Calculated properties

When Cs2HgI4 in P2_1/m is calculated with r2SCAN+rVV10, the C44 is 4.7 GPa, the C55 is 6.0 GPa, the C66 is 1.5 GPa, the C15 is -4.7 GPa, the C25 is 0.9 GPa and the C35 is 3.1 GPa. We ran r2SCAN+U on Ca2ZrMoO6 in P-1 and found that its C24 is 16.0 GPa, its C25 is 9.6 GPa, its C26 is 7.4 GPa, its C34 is 7.9 GPa, its C35 is 12.6 GPa and its C36 is 12.7 GPa. When YSiF7 in P2_1/c is calculated with r2SCAN, the C46 is -21.2 GPa. When HfRh2Pt in P4/mmm is calculated with r2SCAN, the C11 is 384 GPa, the C12 is 176 GPa, the C13 is 182 GPa, the C33 is 373 GPa, the C44 is 167 GPa and the C66 is 163 GPa. When LaPdZn3 in Cmcm is calculated with r2SCAN, the C11 is 120 GPa, the C12 is 65.2 GPa, the C13 is 68.7 GPa, the C22 is 106 GPa, the C23 is 84.0 GPa and the C33 is 88.9 GPa. We ran r2SCAN+rVV10 on 1T-TiTe2 in P-3m1 and found that its C11 is 84.0 GPa, its C12 is 20.4 GPa, its C13 is 16.1 GPa, its C33 is 33.1 GPa, its C44 is 15.5 GPa and its C14 is -5.5 GPa. We ran r2SCAN on MgZr2Ta in Cmmm (remark: elastically unstable) and found that its C11 is 94.3 GPa, its C12 is 71.6 GPa, its C13 is 64.2 GPa, its C22 is 150 GPa, its C23 is 39.5 GPa and its C33 is 158 GPa. When galenobismutite (PbBi2S4) is calculated with r2SCAN+rVV10, the C44 is 39.3 GPa, the C55 is 16.1 GPa and the C66 is 23.9 GPa. We ran r2SCAN on Ca3Mg2In in Cmmm and found that its C11 is 63.4 GPa, its C12 is -1.0 GPa, its C13 is 26.0 GPa, its C22 is 63.7 GPa, its C23 is 26.2 GPa and its C33 is 40.7 GPa. When Ta2Ge in I4/mcm is calculated with r2SCAN, the C11 is 321 GPa, the C12 is 174 GPa, the C13 is 166 GPa, the C33 is 284 GPa, the C44 is 122 GPa and the C66 is 121 GPa. When pyrochlore Hg2Ta2O7 is calculated with r2SCAN, the C11 is 276 GPa, the C12 is 128 GPa and the C44 is 88.4 GPa. We ran r2SCAN on Y2MgCu2 in P4/mbm and found that its C11 is 82.8 GPa, its C12 is 61.7 GPa, its C13 is 53.6 GPa, its C33 is 83.4 GPa, its C44 is 10.6 GPa and its C66 is 16.4 GPa.